First-principles data

1. O dangling bond (backed by one Si) near the interface of SiO2 on Si(001) under 1.5% biaxial tension, 5.4 Å deep in a-SiO₂, measured from interface 1: TASK (remark: one site in one model; shallow levels aren't counted) q for all E_F within the Si band gap -1 e